Calculated properties

Ag2 Ga2 Mg1 Y2 [P1], ordered P1 structure by DFT (r2SCAN) => density of states N(E) averaged over approximately E_F ± 0.4 eV 0.548 states/eV per atom, energy per atom referenced to the C2/m atomic arrangement 40.93 meV/atom